Simulation summary

GGA-PBEsol run on LiScRhSb [F-43m], neutral Sb vacancy defect, 64 atoms per supercell (remark: doubtful: the moment doesn't fit the electron count, so bands are partly filled on this k-mesh) finished: total spin moment per cell = 1.23 μB, largest on-site spin moment = 0.047 μB
HSE06 hybrid DFT run on Mg₄Zn₃ [P6₃/m], (0001) facet, 4.6 Å slab (remark: doubtful: the k-mesh, or the interpolation on it, may be too coarse) finished: average DOS within approximately ±0.2 eV of the Fermi level = 0.240 states/eV per atom
GGA-PBEsol run on MgCdHg₂Se₄ [P-1] finished: average distance from Cd to its 4 nearest neighbors = 2.666 Å
r2SCAN meta-GGA run on ZrPdSn [Pnma], (100) facet, 13.0 Å slab finished: calculated energy gap = 0.0 eV
HSEsol run on PdAu₃In₃Sn₃ [P3m1], neutral antisite Sn on the Au sublattice (next to 1 Au, 1 In and 6 Sn), 30 atoms per supercell (remark: doubtful) finished: average DOS within approximately ±0.4 eV of the Fermi level = 0.331 states/eV per atom
GGA-PBEsol run on Ba₃OsRu₂Rh₃P₆ [F222] finished: average DOS within approximately ±0.4 eV of the Fermi level = 0.399 states/eV per atom, G_Hill = 56.65 GPa, aggregate Young's modulus Y (VRH) = 143.4 GPa, highest zone-center phonon frequency of the computed cell = 407.4 1/cm, alloy formation enthalpy from the I-4m2 parent compounds BaRuRhP₂ and BaOsRhP₂ = -1.468 meV per atom, ν (Hill average) = 0.266
r2SCAN meta-GGA run on Ba2Sr2Ca3 [R-3m] finished: unit-cell parameter a = 6.679 Å, c-axis length = 28.47 Å
r2SCAN0 run on MgV₃O₄F₄ [Pm] (remark: doubtful) finished: calculated widest band gap in the vicinity of the Fermi level = 1.805 eV, calculated occupied-unoccupied gap = 1.805 eV
HSE06 hybrid DFT run on ordered Ba₀.₂₅Sr₀.₇₅S [Cmmm], neutral antisite Ba on the Sr sublattice (site 2 of 2), 48 atoms per supercell finished: calculated widest band gap in the vicinity of the Fermi level = 3.281 eV, calculated occupied-unoccupied gap = 3.281 eV
GGA-PBEsol run on ordered Ba₂Si₀.₅Ge₀.₅ [R-3m], (10-10) facet, 9.6 Å slab finished: WF = 2.1 eV
r2SCAN meta-GGA run on Cr₂Pt₉Cu [P4/mmm], Ti at the Cr position, 1/8 substitution (remark: doubtful: it includes the strain energy of another functional's geometry) finished: energy of substitution = -2.6 eV
r2SCAN meta-GGA run on Hf₃Si₂ [P4/mbm], Cu at the Hf position (6-fold site), 1/18 substitution finished: unit-cell parameter a = 6.987 Å, c-axis length = 3.648 Å, ⟨dNN⟩ (dopant site, 6-fold coordination) = 2.709 Å, volume change per atom = -0.698 %